Calculated properties

| crystal | symmetry | theory | result |
|---|---|---|---|
| LiAlAs2O7 | C2 | r²SCAN | maximum e33 over all directions 1.25 C m⁻²; magnitude of the hydrostatic piezoelectric coefficient dh 1.6 pC/N |
| GaAlP2 | P-4m2 | r²SCAN | maximum e33 over all directions 0.08 C m⁻²; largest longitudinal piezoelectric charge coefficient 0.6 pC/N; maximum piezoelectric strain constant in shear 1.0 pC/N; magnitude of the hydrostatic piezoelectric coefficient dh 0.0 pC/N; longitudinal piezoelectric g constant maximised over direction 6.0 mV m/N; maximum piezoelectric coupling k² for the thickness mode 0.0 % |
| MgZnTe2 | Pmc21 | r2SCAN+rVV10 and r2SCAN | maximum e33 over all directions 0.08 C m⁻²; largest longitudinal piezoelectric charge coefficient 2.3 pC/N; maximum piezoelectric strain constant in shear 5.8 pC/N; magnitude of the hydrostatic piezoelectric coefficient dh 0.6 pC/N; longitudinal piezoelectric g constant maximised over direction 29.7 mV m/N; maximum piezoelectric coupling k² for the thickness mode 0.1 % |
| Ag2GeTe2Se | Cmc21 | r2SCAN+rVV10 and r2SCAN | maximum e33 over all directions 0.26 C m⁻²; largest longitudinal piezoelectric charge coefficient 3.9 pC/N; maximum piezoelectric strain constant in shear 8.6 pC/N; magnitude of the hydrostatic piezoelectric coefficient dh 3.2 pC/N; longitudinal piezoelectric g constant maximised over direction 23.8 mV m/N; maximum piezoelectric coupling k² for the thickness mode 0.6 % |